{"formula": "Co2GaGe", "sg": "Fm-3m, #225", "case": "+3% biaxial strain parallel to (001)", "xc": "HSEsol", "total magnetic moment per atom [μ_B/atom]": 0.45}
{"formula": "B2Mn", "sg": "P63/mmc, #194", "case": "at the lattice parameters of WB2", "xc": "DFT (PBEsol)", "total magnetic moment per atom [μ_B/atom]": 0.63, "observed": "unstrained B2Mn (AlB2 type, P6/mmm): saturation moment per atom = 0.0633 μB"}
{"formula": "La2Mn2O3S2", "sg": "I4/mmm, #139", "xc": "TASK", "total magnetic moment per atom [μ_B/atom]": 0.00}
{"formula": "CoNi5", "sg": "P-6m2", "xc": "OFR2", "total magnetic moment per atom [μ_B/atom]": 0.83}
{"formula": "MnNa2S4Sn", "sg": "I-4, #82", "case": "+1% biaxial strain parallel to (001)", "xc": "DFT-LDA", "total magnetic moment per atom [μ_B/atom]": 0.00}
{"formula": "AlCo4GaSn2", "sg": "Pmmm, #47", "xc": "DFT (PBEsol)", "total magnetic moment per atom [μ_B/atom]": 0.31}
{"formula": "Zr2Co2Ag", "sg": "Immm", "case": "+0.75% biaxial strain in the (001) plane", "xc": "DFT (PBEsol)", "total magnetic moment per atom [μ_B/atom]": 0.07}
{"formula": "Mn2Sb2Sr", "sg": "P-3m1, #164", "case": "+1% biaxial strain parallel to (0001)", "xc": "HISS", "remark": "not the ground state; doubtful: it relaxed to a cell whose proportions differ from the given one's by over 8%", "total magnetic moment per atom [μ_B/atom]": 2.00}